| Formula | Symmetry | Theory | Result |
|---|---|---|---|
| ScRh2Pt | P4/mmm | r²SCAN | elastic constant (C11) 314 GPa; elastic constant (C12) 156 GPa; elastic constant (C13) 164 GPa; elastic constant (C33) 304 GPa; elastic constant (C44) 138 GPa; elastic constant (C66) 134 GPa |
| G-phase Ni$_{16}$Ta$_6$Ge$_7$ | - | r²SCAN | electrons per atom (filled shells, Ge 4p) 3.3; band centre from the Fermi level (filled shells, Ge 4p) -4.91 eV |